Simulation summary

Crystal	Symmetry	Case	Functional	Remark	Specific surface energy [J/m²]
Hf2ZrGe2	P4/mbm	(301) surface	r2SCAN	-	2.0
SrPdTl₂(170) surface	Cmcm, No. 63	-	r2SCAN	-	0.6
δ-Ni₅Ga₃(110) surface	-	nonmagnetic calculation	r2SCAN	-	1.8
Ga₈O₅(BO₄)(BO₃)₃(100) surface	Cm, No. 8	-	r2SCAN	may be polar	0.9